At the r²SCAN level, a silicon vacancy (V_Si) in the vicinity of the Si(001)-Si$_3$N$_4$ interface (site coordinated to 4 Si in the Si layer, 5.4 Å from interface 1, Fermi level at the top of the Si valence band, with respect to elemental Si) (remark: one site in one model; not checked against measurements) shows a formation energy of the defect with charge q = +2 of 3.68 eV, a formation energy of the defect with charge q = +1 of 3.38 eV, a formation energy of the defect with charge q = 0 of 3.17 eV, a formation energy of the defect with charge q = -1 of 3.86 eV and a formation energy of the defect with charge q = -2 of 4.75 eV.
At the r²SCAN level, an O vacancy close to the o-HfO$_2$(100)/a-Al$_2$O$_3$ heterointerface (0.8 Å into the orthorhombic HfO2 from interface 1, at a site bonded to 1 Al + 2 Hf, Fermi level at the VBM of orthorhombic HfO2, against O2 molecules) (remark: one site in one model; not checked against measurements) shows a formation energy of the defect with charge q = +2 of -0.87 eV, a formation energy of the defect with charge q = +1 of 2.82 eV and a formation energy of the defect with charge q = 0 of 6.73 eV.
At the RPBE//rev-vdW-DF2 level, adsorbed CH$_3$O on Ir(111) with preadsorbed CO at 3.9 per nm² (slab cell with a surface area of 1.03 nm²) (remark: the same calculation in rev-vdW-DF2 missed its lab check on clean surfaces) shows a reaction energy to form it from the gases CH$_4$, H$_2$O and H$_2$ of 2.20 eV and a change in E$_{ads}$ with respect to the pristine surface (positive = less strongly bound) of 0.21 eV.
According to optB88-vdW//rev-vdW-DF2, CH3C(C)CH3 adsorbed on Al/Ru-terminated RuAl(110) (remark: the same calculation in rev-vdW-DF2 missed its lab check) has an E$_{form}$ using CH$_4$ gas and H$_2$ gas as references of 2.73 eV.
According to r²SCAN+rVV10//rev-vdW-DF2, atomic N adsorbed on Si-terminated NbSi2(10-12) precovered with 5.9 N per nm² (1.53 nm² cell) (remark: the same calculation in rev-vdW-DF2 missed its lab check on clean surfaces; the surface itself rearranges; the layer rearranges into a lower form than its reference) has an E$_{form}$ using NH$_3$ gas and H$_2$ gas as references of 0.21 eV and a change in E$_{ads}$ with respect to the pristine surface (positive = less strongly bound) of 0.48 eV.
At the optB88-vdW//rev-vdW-DF2 level, HCOO adsorbed on Ru(0001) precovered with 9.8 O per nm² (1.02 nm² cell) (remark: the same calculation in rev-vdW-DF2 missed its lab check on clean surfaces) shows a reaction energy to form it from the gases H$_2$O, CH$_4$ and H$_2$ of 0.76 eV and a change in E$_{ads}$ with respect to the pristine surface (positive = less strongly bound) of 0.22 eV.
At the HISS level, a Si vacancy near the interface of pseudomorphic Si0.5Ge0.5 on Si(001) (2.0 Å into the Si from interface 1, at a site bonded to 4 Si, Fermi level at the VBM of Si0.5Ge0.5, against Si) (remark: one site in one model; a nearby site is lower; a lower state of another sort isn't counted; not checked against measurements) shows a formation energy of the defect with charge q = +2 of 5.18 eV, a formation energy of the defect with charge q = +1 of 4.85 eV, a formation energy of the defect with charge q = 0 of 4.68 eV and a formation energy of the defect with charge q = -1 of 5.08 eV.
At the DD-PBE0 level, interstitial Cl in amorphous Ga-Zn-O with an Ga/Zn atomic ratio of 1/5 (at a site where it rests at charge -1 as a chloride ion, with Cl bonded to Zn at 2.33 Å, Zn at 2.54 Å, Zn at 2.66 Å, Zn at 2.82 Å, Fermi level at the conduction band minimum, against ½Cl2) (remark: a learned potential made the glass; not checked against measurements; one site in one model; includes a lasting rearrangement of the glass) shows a formation energy at charge -1 of -1.65 eV.
At the r²SCAN level, an O vacancy near the interface of SiO2 on the polar faces of 4H-SiC (model 3) (3.2 Å into the amorphous SiO2 from interface 1, the Si face, (0001), of 4H-SiC against SiO2, at a site bonded to 2 Si, Fermi level at the VBM of 4H-SiC, against O2 molecules) (remark: one site in one model; not checked against measurements) shows a formation energy of the defect with charge q = +2 of 6.78 eV, a formation energy of the defect with charge q = +1 of 6.91 eV, a formation energy of the defect with charge q = 0 of 5.78 eV, a formation energy of the defect with charge q = -1 of 10.94 eV and a formation energy of the defect with charge q = -2 of 14.13 eV.
According to RPBE//rev-vdW-DF2, CH$_2$CCH on the (100) surface of rhodium (remark: the same calculation in rev-vdW-DF2 missed its lab check) has an E$_{form}$ using CH$_4$ gas and H$_2$ gas as references of 3.24 eV.
According to HISS, Sn on In's site near the interface of amorphous Al2O3 on amorphous In3GaZn2O8 (0.0 Å into the amorphous Al2O3 from interface 1, at a site bonded to 5 O, Fermi level at the VBM of amorphous In3GaZn2O8, against grey Sn and tetragonal In) (remark: one site in one model; a hybrid's energy for a metal is a doubtful reference; not checked against measurements) has a formation energy of the defect with charge q = +1 of -2.68 eV.
At the HSE level, interstitial O$_2$ in amorphous In-Ga-O (In:Ga = 2:1) (at a site beside a void where it rests at charge 0 as a triplet O2 molecule, with O bonded to In at 2.33 Å, In at 2.52 Å, and O bonded to In at 2.64 Å, In at 2.65 Å, Fermi level at the conduction band minimum, against O2 gas) (remark: a learned potential made the glass; not checked against measurements, and a related check on crystals missed; without dispersion; one site in one model) shows a formation energy at charge -1 of 1.13 eV and a formation energy at charge -2 of 0.32 eV.
At the HSE level, Ga_Hf near the a-HfO$_2$/a-In$_3$GaZn$_2$O$_8$ interface (1.2 Å into the amorphous HfO2 from interface 2, at a site bonded to 6 O, Fermi level at the VBM of amorphous In3GaZn2O8, against α-Ga and hcp Hf) (remark: one site in one model; a hybrid's energy for a metal is a doubtful reference; not checked against measurements) shows a formation energy of the defect with charge q = +1 of 4.92 eV, a formation energy of the defect with charge q = 0 of 7.05 eV and a formation energy of the defect with charge q = -1 of 8.31 eV.
According to r²SCAN, Si$_3$N$_4$/GaN(1$\bar{1}$00) interface with a nearby nitrogen vacancy (depth 4.1 Å in a-Si$_3$N$_4$ from interface 2, 3-fold Si-coordinated site, E$_F$ = E$_V$(GaN), N$_2$ molecule as reference) (remark: one site in one model; not checked against measurements) has a formation energy of the defect with charge q = +1 of 1.04 eV, a formation energy of the defect with charge q = 0 of 4.29 eV and a formation energy of the defect with charge q = -1 of 7.52 eV.
At the HSE level, Al on Ga's site near the interface of Al2O3 on GaN(0001) (3.5 Å into the GaN from interface 1, the Ga face, (0001), of GaN against Al2O3, at a site bonded to 4 N, Fermi level at the VBM of GaN, against fcc Al and α-Ga) (remark: one site in one model; a hybrid's energy for a metal is a doubtful reference; not checked against measurements) shows a formation energy of the defect with charge q = 0 of -1.83 eV.
According to HSE, interstitial-type O defect near the boundary of non-crystalline HfO$_2$ on non-crystalline In$_2$O$_3$ (3.4 Å into amorphous HfO$_2$ from interface 2, bonded to 3 Hf + 1 O at charge 0 and to 3 Hf at charge -2, E$_F$ at the VBM of amorphous In$_2$O$_3$, relative to O$_2$ molecules) (remark: one site in one model; its depth differs with its charge; not checked against measurements) has a formation energy of the defect with charge q = -2 of 5.76 eV.
At the r²SCAN+rVV10//rev-vdW-DF2 level, SiH$_2$I/TaSi$_2$(10$\bar{1}$2) (Si-terminated, Si precoverage 11.8 nm⁻²) (slab cell with a surface area of 1.53 nm²) (remark: the same calculation in rev-vdW-DF2 missed its lab check on clean surfaces) shows a reaction energy to form it from the gases SiH$_4$, HI and H$_2$ of -1.89 eV and a change in E$_{ads}$ with respect to the pristine surface (positive = less strongly bound) of -0.03 eV.
According to HSE, an As vacancy near the heterointerface of In$_{0.5}$Ga$_{0.5}$P grown pseudomorphically on GaAs(001) (2.1 Å into the GaAs from interface 1, at a site bonded to 4 Ga, Fermi level at the VBM of GaAs, against grey As) (remark: one site in one model; the defect moves or rebonds away from this site; not converged with the cell's size; not checked against measurements) has a formation energy of the defect with charge q = -3 of 6.54 eV.
According to r²SCAN+rVV10//rev-vdW-DF2, ZrI2 adsorbed on Al-terminated D023-ZrAl3(110) (remark: the same calculation in rev-vdW-DF2 missed its lab check) has a formation energy w.r.t. Zr(s) + HI(g) + H$_2$(g) of -4.47 eV.
At the r²SCAN level, interstitial-type Li defect near the boundary of non-crystalline Al$_2$O$_3$ on non-crystalline InGa$_3$Zn$_2$O$_8$ (0.6 Å into the amorphous Al2O3 from interface 2, bonded to 1 Al + 5 O at charge +1, Fermi level at the VBM of amorphous InGa3Zn2O8, against bcc Li) (remark: one site in one model; not checked against measurements) shows a formation energy of the defect with charge q = +1 of -3.33 eV.
According to RPBE//rev-vdW-DF2, Al(dmap)Cl adsorbed on Al-terminated NiAl(100) (dmap: 1-dimethylamino-2-propoxide) (remark: the same calculation in rev-vdW-DF2 missed its lab check) has a formation energy relative to Al(s), CH$_4$(g), H$_2$O(g), NH$_3$(g), HCl(g) and H$_2$(g) of 2.51 eV.
According to rev-vdW-DF2, CH3CH2CH2C adsorbed on Co/Si-terminated CoSi2(110) (remark: this method missed its lab check) has an E$_{form}$ using CH$_4$ gas and H$_2$ gas as references of 2.73 eV.
At the r²SCAN+rVV10//rev-vdW-DF2 level, HfH(NH2)Cp adsorbed on Hf/N-terminated HfN(100) (remark: the same calculation in rev-vdW-DF2 missed its lab check) shows a formation energy ΔE$_f$ with respect to solid hafnium and gaseous CH$_4$, NH$_3$ and H$_2$ of 2.09 eV.
According to RPBE//rev-vdW-DF2, SiHI$_2$ adsorbed on (100)-oriented, Co/Si-terminated CoSi after prior adsorption of 4.3 PF$_3$ per nm² (slab cell with a surface area of 1.17 nm²) (remark: the same calculation in rev-vdW-DF2 missed its lab check on clean surfaces) has a reaction energy to form it from the gases HI, SiH$_4$ and H$_2$ of -0.09 eV and a change in E$_{ads}$ with respect to the pristine surface (positive = less strongly bound) of 2.39 eV.